DFT results

r²SCAN run on Zr₆C₅N (C2/m, No. 12) finished: shear elastic modulus = 183 GPa, tensile modulus = 436 GPa